DFT results

Q: What does r²SCAN+U+rVV10 give for orthorhombic GaVO4 (space group #63)?
A: The formation energy is -2.25 eV per atom.

Q: What does HSE06 hybrid DFT give for CaHf3O7 (space group Cmcm)?
A: The formation energy is -3.51 eV per atom.

Task: estimate the r2SCAN meta-GGA result for TlLaSi2O6 (space group C2/c).
Answer: formation energy -2.89 eV per atom

Q: What does r2SCAN meta-GGA give for cubic LaIrS (space group #198)?
A: The formation energy is -1.22 eV per atom.

Q: What does r²SCAN+rVV10 give for cubic Ag3VTe4 (space group #215)?
A: The formation energy is -0.14 eV per atom.

Task: estimate the r2SCAN meta-GGA result for triclinic Bi16HgZr15O56 (space group #1).
Answer: formation energy -2.46 eV per atom

Task: estimate the r²SCAN+rVV10 result for TlNb3O6 (space group R-3).
Answer: formation energy -2.38 eV per atom

Task: estimate the r²SCAN+rVV10 result for Sc2Se3 (space group Fddd).
Answer: formation energy -1.98 eV per atom